DFT results

R-3c NdAlO3(01-12) on C2/c BiVO4(010) / r²SCAN+rVV10 / shortest nearest-neighbour distance across the interface: 2.08 Å
CuGe2As3 [Cc], (010) face / r²SCAN+rVV10 / surface energy per unit area: 0.9 J m⁻²
hexagonal Zn(0001)/orthorhombic AlInN2(110) [wurtzite (10-10)] / r²SCAN+rVV10 / shortest nearest-neighbour distance across the interface: 1.98 Å / interfacial dipole: 0.337 eV
Fm-3m TiN(100) on Cmc21 Al4CO4(010) / r²SCAN+rVV10 (remark: this method failed a lab check: work of separation) / ideal work of separation (W_sep): 0.920 J m⁻²
bilayer with TeO2 on top of SnS2 / HSE06 with r²SCAN's spin-orbit shift / calculated band gap Eg of the bottom layer: 2.46 eV / calculated band gap Eg of the top layer: 3.67 eV
Mn4FeCo3 [Immm] / r²SCAN / modulus of rigidity: 94 GPa / modulus of elasticity in tension: 232 GPa
F-43m InSb(110) on P-43m Cu3TaSe4(110) / r²SCAN+rVV10 with HSE06 band edges / VBM of the film relative to the substrate: 0.902 eV / CBM of the film relative to the substrate: -1.40 eV
cubic Fe3Al(100)/cubic CoO(100) / r²SCAN+rVV10 / shortest nearest-neighbour distance across the interface: 1.89 Å / interfacial dipole: 0.228 eV
Pm-3m CuAu3(100) on P42/nmc HgI2(001) / r²SCAN+rVV10 with HSE06 band edges (remark: this method failed a lab check: a barrier's change between two metals on one substrate) / electron barrier height: 0.0723 eV / hole barrier height: 1.70 eV
orthorhombic ScSi(001)/orthorhombic Ta3N5(001) / r²SCAN+rVV10 (remark: this method failed a lab check: work of separation) / ideal work of separation (W_sep): 2.90 J m⁻²
TiSi2(021) (Cmcm)/cubic Au(110), coincidence cell 3 / r²SCAN+rVV10 / ideal work of separation (W_sep): 2.66 J m⁻² / shortest nearest-neighbour distance across the interface: 2.32 Å / contact potential difference Φ(film) − Φ(substrate): -0.140 eV
orthorhombic CaTiO3(001)/cubic CaF2(110) / r²SCAN+rVV10 / ideal work of separation (W_sep): 1.03 J m⁻² / shortest nearest-neighbour distance across the interface: 2.26 Å / interfacial dipole: 0.703 eV